Calculated properties

Compound & Symmetry & Method & V/N [A^3/atom] \\
\hline
ThFe2Si2 & No. 139 & MACE-MPA-0 (machine-learned potential) & 15.6 \\
HfZr3Ir4Ni4 & Cm & DFT-r2SCAN & 15.8 \\